## InGaZnO4 (P2/m, #10), pair made of a substitutional Hf impurity at the In site and a Zn antisite on the Ga site (HfIn–ZnGa), Ga and Zn ordered in rows, charge 0, on the In site with 6 O at 2.17 to 2.23 Å, atom: Hf with 7 O at 2.07 to 2.35 Å, part of the defect
r2SCAN ΔSCF results
remark: such values missed their lab check, which had only other elements; the frozen core may make Hf's shifts 10 to 20% too large
core-level Hf 4f binding-energy shift (relative to Hf on Ga's site at charge +1): -0.07 eV
initial-state part of the Hf 4f shift (relative to Hf on Ga's site at charge +1): 0.00 eV
final-state (screening) part of the Hf 4f shift (relative to Hf on Ga's site at charge +1): -0.07 eV

## monoclinic HfO2 (P21/c, #14), pair made of a H interstitial defect and an O self-interstitial (H_i–O_i), charge +1, on the O site with 3 Hf at 2.04 to 2.14 Å, atom: Hf with 8 O at 2.05 to 2.30 Å, 2.1 Å from the defect
HSE06 ΔSCF on r2SCAN geometries results
remark: such values missed their lab check, which had only other elements; the frozen core may make Hf's shifts 10 to 20% too large
core-level Hf 4f binding-energy shift (relative to the perfect crystal): 0.46 eV

## amorphous HfO2 on an amorphous In2O3 substrate, Hf atom (bonded to 7 O at 2.10 to 2.23 Å; 6.0 Å into the amorphous HfO2 from the interface) in a stack
HSE06 ΔSCF results
remark: atoms' shifts narrowly missed their lab check; one small model of the interface; the frozen core made Hf's shifts 21% too large in test molecules
core-level Hf 4f binding-energy shift (relative to the mean line inside the amorphous HfO2): -0.07 eV

## HfZrO4 (Pc, #7), pair made of a substitutional F impurity at the O site and a Zr-site vacancy (FO–VZr), polar orthorhombic phase, Hf and Zr in alternate (001) planes, charge -1, on the O site with 2 Hf at 2.04 to 2.13 Å and 1 Zr at 2.17 Å, atom: Hf with 6 O at 2.05 to 2.24 Å and 1 F at 2.13 Å, 2.1 Å from the defect
PBEsol ΔSCF on r2SCAN geometries results
remark: such values missed their lab check, which had only other elements; the frozen core may make Hf's shifts 10 to 20% too large
core-level Hf 4f binding-energy shift (relative to the perfect crystal): -0.10 eV

## orthorhombic Hf0.5Zr0.5O2(100)/amorphous SiO2 stack, Hf atom (bonded to 6 O at 2.05 to 2.28 Å and 1 Si at 2.99 Å; 2.0 Å from the defect's centre; 1.4 Å into the orthorhombic Hf0.5Zr0.5O2 from the interface) at an O vacancy (charge 0; 0.3 Å into the orthorhombic Hf0.5Zr0.5O2 from the interface) in a stack
HSE06 ΔSCF results
remark: atoms' shifts narrowly missed their lab check; one small model of the interface; the alloy is an ordered stand-in; the frozen core made Hf's shifts 21% too large in test molecules
core-level Hf 4f binding-energy shift (relative to the mean line inside the orthorhombic Hf0.5Zr0.5O2 without the defect): 0.01 eV

## amorphous HfO2 between Pt(111) electrodes, Hf atom (bonded to 6 O at 2.04 to 2.32 Å and 1 Pt at 3.44 Å; 3.3 Å into the amorphous HfO2 from the electrode's outer plane) in a stack
PBEsol ΔSCF on r2SCAN geometries results
remark: atoms' shifts narrowly missed their lab check; one small model of the interface; the stack has a lower, rebuilt form; the shift's zero is unsure by a few tenths of an eV; the frozen core made Hf's shifts 21% too large in test molecules
core-level Hf 4f binding-energy shift (relative to the mean line 3 to 5.5 Å from the metal in the amorphous HfO2): 0.08 eV
initial-state part of the Hf 4f shift (relative to the mean line 3 to 5.5 Å from the metal in the amorphous HfO2): 0.35 eV
final-state (screening) part of the Hf 4f shift (relative to the mean line 3 to 5.5 Å from the metal in the amorphous HfO2): -0.27 eV

## amorphous HfO2 on amorphous Al2O3, Hf atom (bonded to 5 O at 1.91 to 2.13 Å; 2.5 Å from the defect's centre; 0.5 Å into the amorphous HfO2 from the interface) at an O vacancy (charge +2; 1.9 Å into the amorphous Al2O3 from the interface) in a stack
HSE06 ΔSCF results
remark: atoms' shifts narrowly missed their lab check; one small model of the interface; includes a wider rearrangement of the stack; the frozen core made Hf's shifts 21% too large in test molecules
core-level Hf 4f binding-energy shift (relative to the same atom without the defect): 0.40 eV

## HfSiO4 (I41/amd, #141), pair made of a substitutional N impurity at the O site and an O-site vacancy (NO–VO), charge -1, atom: Hf with 1 N at 2.11 Å and 6 O at 2.14 to 2.29 Å, 2.1 Å from the defect
PBEsol ΔSCF on r2SCAN geometries results
remark: such values missed their lab check, which had only other elements; the frozen core may make Hf's shifts 10 to 20% too large
core-level Hf 4f binding-energy shift (relative to the perfect crystal): -0.90 eV

## orthorhombic Hf0.5Zr0.5O2 between W(001) electrodes with 6.0 more O per nm², Hf atom (bonded to 7 O at 2.09 to 2.27 Å; 2.3 Å from the defect's centre; 2.8 Å into the orthorhombic Hf0.5Zr0.5O2 from the electrode's outer plane that the polarization points away from) at an O vacancy (3.9 Å into the orthorhombic Hf0.5Zr0.5O2 from the electrode's outer plane that the polarization points away from) in a stack
r2SCAN ΔSCF results
remark: atoms' shifts narrowly missed their lab check; one small model of the interface; the stack has a lower, rebuilt form; includes a wider rearrangement of the stack; a final state screened by an electron from the metal, up to 1 eV under the poorly screened one; the shift's zero is unsure by a few tenths of an eV; the frozen core made Hf's shifts 21% too large in test molecules
core-level Hf 4f binding-energy shift (relative to the mean line 3 to 5.5 Å from the metal in the orthorhombic Hf0.5Zr0.5O2 without the defect): -0.12 eV

## orthorhombic Hf0.5Zr0.5O2(100)/amorphous Al2O3 stack, Hf atom (bonded to 7 O at 2.03 to 2.28 Å; 6.4 Å into the orthorhombic Hf0.5Zr0.5O2 from the interface) in a stack
r2SCAN ΔSCF on HSE06 geometries results
remark: atoms' shifts narrowly missed their lab check; one small model of the interface; the alloy is an ordered stand-in; the frozen core made Hf's shifts 21% too large in test molecules
core-level Hf 4f binding-energy shift (relative to the mean line inside the orthorhombic Hf0.5Zr0.5O2): 0.03 eV

## Si(001)/SiO2/Hf0.5Zr0.5O2 stack, Hf atom (bonded to 5 O at 1.96 to 2.17 Å; 0.7 Å into the amorphous SiO2 from the SiO2/Hf0.5Zr0.5O2 interface nearest the channel's upper face) in a stack
HSE06 ΔSCF results
remark: atoms' shifts narrowly missed their lab check; one small model of the interface; a final state kept from drawing electrons into an empty level; the frozen core made Hf's shifts 21% too large in test molecules; includes this model's interface dipole
core-level Hf 4f binding-energy shift (relative to the mean line inside the amorphous Hf0.5Zr0.5O2): 0.76 eV

## amorphous HfO2 between TiN(001) electrodes with 5.2 more O per nm², Hf atom (bonded to 7 O at 2.07 to 2.24 Å and 1 N at 2.73 Å; bonded to the added O; 2.6 Å into the amorphous HfO2 from the electrode's outer plane) at interstitial O (1.8 Å into the amorphous HfO2 from the electrode's outer plane) in a stack
PBEsol ΔSCF on r2SCAN geometries results
remark: atoms' shifts narrowly missed their lab check; one small model of the interface; the stack has a lower, rebuilt form; includes a wider rearrangement of the stack; atoms move off their sites; the frozen core made Hf's shifts 21% too large in test molecules
core-level Hf 4f binding-energy shift (relative to the same atom without the defect): -0.15 eV
initial-state part of the Hf 4f shift (relative to the same atom without the defect): -0.17 eV
final-state (screening) part of the Hf 4f shift (relative to the same atom without the defect): 0.02 eV